Compound; Symmetry; Case; Functional; Remark; Result
wurtzite ZnO; P63mc; C on Zn's site; hybrid DFT (HSE06); further charges may be stable; "transition level above valence band (+2/+1) 2.40 eV; transition level below conduction band (+2/+1) 0.13 eV; transition level below conduction band (+1/0) 0.03 eV"
CdAg₂SiTe₂Se₂; #5; Ag vacancy; r2SCAN+rVV10 with HSE06 band edges; -; "transition level above valence band (0/-1) 0.07 eV; transition level below conduction band (0/-1) 1.26 eV"